DFT results

Within vdW-DF3-opt2, tetragonal AlInCu2Se4 in I-4, #82 is found to have a mean atomic volume of 23.2 Å^3/atom.
rhombohedral Cd3Mg2S5 in R3m, #160 (at p = 0.5 GPa) was studied in r2SCAN, where its volume change equals -0.808 %.
rhombohedral SrBa2H3O3Br3 in R3, #146 was studied in PBEsol+D3(BJ), where its calculated band gap equals 4.04 eV.
W2GeSi3 in Amm2 was studied in MS-PBEl, where its D(E) averaged from about 0.2 eV below to about 0.2 eV above EF equals 0.104 states/eV per atom.
orthorhombic InBiPb2S5 in Cmc2_1, #36 (using the Ba2BiInS5 cell parameters) was studied in PET-MAD-S 1.6 (machine-learned potential), where its min. optical phonon freq. at Γ (imag. as negative) equals -33.96 1/cm.
SrAg2S2 in I4/mmm was studied in PET-OMAD-S+D3(BJ) (machine-learned potential), where its second-order elastic constant C44 equals 18.73 GPa and its Poisson's ratio from the Hill-averaged bulk and shear moduli equals 0.335.
cubic GaNi4Ti in F-43m, #216 was studied in r2SCAN, where its mean atomic volume equals 11.9 Å^3/atom.
Within rev-vdW-DF2, BaSrMgSb2 in Cmc21 is found to have a CBM effective mass of 0.29 m_0.
MgHfCu2Ga2 in P-3m1 was studied in PET-OMAD-S (machine-learned potential), where its second-order elastic constant C44 equals 35.16 GPa, its Poisson's ratio from the Hill-averaged bulk and shear moduli equals 0.246, its aggregate compressional wave velocity VP equals 4.296 km/s, its transverse wave speed cT in a polycrystalline solid equals 2.492 km/s and its Debye temperature from elastic constants equals 329.0 K.
Within PET-OMAD-S+D3(BJ) (machine-learned potential), triclinic Cd2Zn2SeS3 in P1, #1 (remark: without LO-TO splitting) is found to have a highest-frequency Γ mode without LO–TO splitting of 347 1/cm.
cubic In2Ge2Te7 in Fd-3m, #227 was studied in r2SCAN, where its ρ_calc equals 5.957 g cm⁻³, its average nearest-neighbour interatomic distance equals 2.870 Å, its a-axis lattice constant equals 14.14 Å and its Te-site bond distance averaged over the first neighbor shell equals 2.864 Å.
Within r2SCAN, Pb2Fe2OS2F2 in I4/mmm (remark: doubtful: the run may have ended in a false, metastable or unconverged electronic or spin state; without LO-TO splitting) is found to have a highest-frequency Γ mode without LO–TO splitting of 527 1/cm.
cubic CuNb3 in Pm-3n, #223 was studied in MS2, where its mean atomic volume equals 16.3 Å^3/atom.
Within LDA, rhombohedral RhAg2CsF6 in R-3, #148 is found to have a mean atomic volume of 16.1 Å^3/atom.
Within HSE06, Ir5Al4Ge in P4/mmm (-2% uniaxial strain along [110]) is found to have a D(E) averaged from about 0.2 eV below to about 0.2 eV above EF of 0.183 states/eV per atom and a uniaxial stress (+ tensile, − compressive) of -6.201 GPa.
Within PBEsol, rhombohedral SnMn2ZnO6 in R3, #146 is found to have a mean atomic volume of 10.6 Å^3/atom.